The (100) surface of CaPd2GaGe (P4/nmm) (4.2 Å film) was studied in r2SCAN, where its mean distance to the nearest neighbour equals 2.552 Å, its distance between the film's outermost nuclei equals 2.623 Å and its shortest distance between two atoms equals 2.421 Å.